First-principles data

## Si1 Sr1 Zn1 (No. 187)
r2SCAN results
DOS near EF (about ±0.2 eV): 0.326 states/eV per atom
average band velocity magnitude at EF: 4.218 10⁵ m/s
Hill-averaged shear modulus GH: 41.73 GPa
Hill Young's modulus EH: 99.89 GPa
stiffness matrix element C11: 133.8 GPa
stiffness matrix element C12: 31.10 GPa